Simulation summary

| Formula | Case | Theory | Remark | EA [eV] |
|---|---|---|---|---|
| Sn2Ge2Se5S3 | sheet, biaxial strain ε∥ = -2.4% | DFT (PBEsol) | doubtful | 5.53 |
| As2Te3 | sheet, biaxial strain ε∥ = -0.8% | LDA+SOC | - | 4.34 |
| In6TeS5 | sheet, -0.75% uniaxial strain along a shortest lattice vector | r2SCAN+rVV10 | doubtful | 4.18 |
| AgBP2S6 | sheet, biaxial strain ε∥ = +1.5% | PBEsol+D3 | doubtful: it relaxed to a cell whose proportions differ from the given one's by over 8% | 4.37 |
| Sb2SeTe2 | sheet | DFT (PBEsol) | - | 4.34 |
| SnSc2Se4 | sheet | hybrid DFT (HSE06) | doubtful | 4.71 |
| MgI2 | sheet, in-plane uniaxial ε = +1.6%, ⊥ shortest lattice translation | vdW-DF-cx | - | 2.56 |
| Ge2CO2 | sheet, biaxial strain ε∥ = -3% | DFT (PBEsol) | - | 5.72 |
| Sb2S3 | sheet | rVV10 | - | 5.36 |
| PtPdSe2S2 | sheet, ε = +1.5% along the shortest lattice translation, zero transverse strain | DFT (r2SCAN) | doubtful | 4.54 |
| SnSSe | sheet | DFT (r2SCAN) | - | 5.20 |
| ScBiSe2Te | sheet | hybrid DFT (HSE06) | doubtful | 4.06 |
| ordered PbS0.5Se0.5 | sheet | DFT (LDA) | doubtful | 3.43 |
| GeS | sheet | DFT (r2SCAN) | - | 3.32 |
| ZrPtSe4 | sheet | MS2 | - | 4.83 |
| MoS2 | sheet | hybrid DFT (HSE06) | - | 3.97 |
| BiSbSeTe2 | sheet | hybrid DFT (HSE06) | doubtful | 4.15 |
| PbBi2Te4 | sheet | DFT (PBEsol) | - | 4.43 |
| HfSn2S3Se3 | sheet | DFT (r2SCAN) | doubtful | 5.73 |
| SnO2 | sheet | DFT (PBE) | - | 6.53 |
| WS2 | sheet, ε = +1% along the shortest lattice translation, zero transverse strain | DFT (PBE) | - | 3.96 |
| ordered In0.5Ga0.5S | sheet, uniaxial strain of +1% parallel to the shortest primitive vector | DFT (PBE) | - | 4.49 |
| MoSeTe | sheet | hybrid DFT (HSE06) | - | 3.76 |
| ordered Bi2Se0.5Te2.5 | sheet, ε = +2% along the shortest lattice translation, zero transverse strain | PBEsol+D3 | doubtful | 4.90 |